formula; space group; functional; remark; ΔEf [eV per atom]
ordered SnGe0.5Si1.5N4; Cc, #9; r2SCAN meta-GGA; doubtful: two programs disagree under PBEsol; -0.56